PET-MAD-S 1.6 (machine-learned potential) run on trigonal GaAl₂ (P-3m1, trigonal) finished: energy of formation = 0.05 eV/atom
MACE-MPA-0 (machine-learned potential) run on rhombohedral TiMo (R-3m, rhombohedral) finished: energy of formation = 0.13 eV/atom